ThGeO4 (I41/amd), -2% uniaxial strain along [100]
functional: SevenNet-0 (machine-learned potential)
ΔE vs. the undeformed cell: 4.196 meV per atom
uniaxial stress (tension positive): -4.619 GPa